Calculated properties

Compound  System  Method  Remark  Result
hydroxylated α-cristobalite SiO2(101) (single silanols, 4.9 OH/nm²)  C atom (in a molecule with no bond to the surface; bonded to 3 H and C; one of 4 alike) of intact adsorbed Pd(acac)2, coverage 0.61 per nm²  HSE06 ΔSCF on r²SCAN+rVV10 geometries  not checked against measurements  core-level C 1s binding-energy shift (relative to C bonded to 3 H and C in gaseous Pd(acac)2) 0.15 eV
hydroxylated α-Al2O3(0001), with 15.3 bridging OH per nm²  C atom (in C9H24N3Zr; bonded to 3 H and N; one of 3 alike) of the adsorbed product of the step O-H* + Zr(NEtMe)4 → O-Zr(NEtMe)3* + HNEtMe, coverage 0.73 per nm²  HSE06 ΔSCF on r²SCAN+rVV10 geometries  not checked against measurements; the product may have lower forms  C 1s core-level shift (CLS) vs. gas-phase Zr(NEtMe)4 C bonded to 3 H and N, mean of 4 alike atoms -1.44 eV
Cl–Si(100)(2×1) with one Si–Cl bond per dimer atom  C atom (in C6H18AlN3; bonded to 3 H and N; C-N 1.49 Å; one of 2 alike) of reacted Al(NMe2)3 (turned into C6H18AlClN3 (with Cl from the slab, on Si)), coverage 0.85 per nm²  HSE06 ΔSCF on r²SCAN+rVV10 geometries  not checked against measurements; other products may be lower  C 1s core-level shift vs. C bonded to 3 H and N in gaseous tris(dimethylamido)aluminum -0.51 eV
Ru(0001), with a quarter layer of O in hcp hollows (2×2)  C atom (bonded to O and 2 C; one of 2 alike) of intact adsorbed acetylacetone (enol), coverage 0.99 per nm²  RPBE ΔSCF on r²SCAN+rVV10 geometries  not checked against measurements  core-level C 1s binding-energy shift (relative to C bonded to O and 2 C in gaseous Hacac, C-O 1.25 Å, C-C 1.43 to 1.50 Å, after adding the adsorbate-free surface's work function) -1.91 eV
bare Ir(111)  C atom (bonded to 3 H and Si; one of 3 alike) of intact adsorbed SiMe3(OH), coverage 0.98 per nm²  r²SCAN ΔSCF on r²SCAN+rVV10 geometries  not checked against measurements  core-level C 1s binding-energy shift (relative to C bonded to 3 H and Si in gaseous SiMe3(OH), after adding the adsorbate-free surface's work function) -0.56 eV; initial-state part of the C 1s shift (relative to C bonded to 3 H and Si in gaseous SiMe3(OH), after adding the adsorbate-free surface's work function) 1.28 eV; final-state (screening) part of the C 1s shift (relative to C bonded to 3 H and Si in gaseous SiMe3(OH), after adding the adsorbate-free surface's work function) -1.84 eV
hydroxylated wurtzite ZnO(10-10), with 3.0 terminal OH, 3.0 bridging OH and 3.0 H2O per nm²  C atom (in C5H7O2; bonded to H and 2 C) of reacted acetylacetone (enol) (split into C5H7O2 (on Zn) and H (on O)), coverage 0.75 per nm²  HSE06 ΔSCF on r²SCAN+rVV10 geometries  not checked against measurements; other products may be lower  C 1s binding energy shift relative to C bonded to H and 2 C in gas-phase acetylacetone -1.18 eV
hydroxylated monoclinic ZrO2(-111), with 4.5 bridging OH per nm²  C atom (in C6H16HfN2; bonded to 3 H and C; one of 2 alike) of the adsorbed product of the step O-H* + O-Hf(NEtMe)3* → (O)2Hf(NEtMe)2* + HNEtMe (earlier: Hf(NEtMe)4 binds at O-H and loses NEtMe as HNEtMe), coverage 0.75 per nm²  PBEsol ΔSCF on r²SCAN+rVV10 geometries  not checked against measurements; the product may have lower forms  C 1s binding energy shift relative to C bonded to 3 H and one C in gas-phase Hf(NEtMe)4 -0.56 eV
bare monoclinic-phase HfO2 (-111) substrate  C atom (bonded to N and 2 C; one of 2 alike) of intact adsorbed benzotriazole, coverage 0.76 per nm²  PBEsol ΔSCF on r²SCAN+rVV10 geometries  not checked against measurements; at best metastable, as a reacted form is lower  core-level C 1s binding-energy shift (relative to C bonded to N and 2 C in gaseous benzotriazole, a mean over 2 such atoms) 0.40 eV
bare Ge(100) p(2×2) surface with tilted dimers  C atom (bonded to 3 H and C) of intact adsorbed BuSH, coverage 0.78 per nm²  HSE06 ΔSCF on r²SCAN+rVV10 geometries  not checked against measurements  core-level C 1s binding-energy shift (relative to C bonded to 3 H and C in gaseous BuSH) -1.03 eV
beta-Si3N4 (0001) (clean surface)  C atom (bonded to 4 F) of intact adsorbed CF4, coverage 0.67 per nm²  HSE06 ΔSCF on r²SCAN+rVV10 geometries  not checked against measurements; the surface is metastable, as it has a lower form; at best metastable, as a reacted form is lower; less sure, as electrons probably drifted into a level that the hole pulls down  C 1s chemical shift referenced to the carbon atom bonded to 4 F in the free CF4 molecule -0.20 eV
SiO2 layer on the 4H-SiC(1-100) surface  C atom (bonded to 1 H at 1.09 Å and 3 Si at 1.88 Å; bonded to the added H; 4.0 Å into the 4H-SiC from the interface) at interstitial H (charge +1; 2.9 Å into the 4H-SiC from the interface) in a stack  HSE06 ΔSCF  atoms' shifts narrowly missed their lab check; one small model of the interface  C 1s core-level shift relative to the mean binding energy inside defect-free 4H-SiC 0.98 eV
H/Si0.5Ge0.5(100)-(2×1) with two H per dimer, one on each atom  C atom (in C4H13N2Si; bonded to 3 H and N; one of 4 alike) of the adsorbed product of the step Si-H* + SiH(NMe2)3 → Si-SiH(NMe2)2* + HNMe2, coverage 0.82 per nm²  PBEsol ΔSCF on r²SCAN+rVV10 geometries  not checked against measurements; one random arrangement of the alloy; the product may have lower forms  C 1s binding energy shift with respect to C bound to 3 H and one N in gaseous tris(dimethylamino)silane -0.75 eV